The (001) surface of barium titanate (BaTiO3) (C2/m) (12.1 Å film) was studied in HSE06, where its mean distance to the nearest neighbour equals 1.967 Å, its distance between the film's outermost nuclei equals 10.64 Å and its shortest distance between two atoms equals 1.694 Å. Within r²SCAN, the (001) surface of Mo (Pm-3n) (5.6 Å film) is found to have a mean distance to the nearest neighbour of 2.504 Å, a distance between the film's outermost nuclei of 4.772 Å and a shortest distance between two atoms of 2.386 Å. Within r²SCAN, CuMo5Nb6 (001) (Immm) (20.2 Å film) is found to have a mean distance to the nearest neighbour of 2.729 Å, a distance between the film's outermost nuclei of 18.11 Å and a shortest distance between two atoms of 2.648 Å. Within PBEsol, PrLiGe (10-10) (P-62m) (6.2 Å film) (remark: doubtful: the cell may not be fully relaxed) is found to have a mean distance to the nearest neighbour of 2.772 Å, a distance between the film's outermost nuclei of 5.119 Å and a shortest distance between two atoms of 2.642 Å.